Calculated properties

Compound	Symmetry	Case	Theory	Remark	Result
MgLa2VO6	R-3	-	DFT (PBEsol)	-	net magnetization 0.10 Bohr magnetons per atom
2H-NbSe2	P63/mmc	W substituting for Nb, 1 in 8	hybrid DFT (HSE06)	doubtful: it includes the strain energy of another functional's geometry	substitution energy 0.97 eV
ordered CdSe0.5S0.5	Cmmm	-	B1WC	-	calculated band gap 1.91 eV
Sc5Te4	I4/m	-	DFT (r2SCAN)	-	density of states within about 0.4 eV of the Fermi energy 1.029 states/eV per atom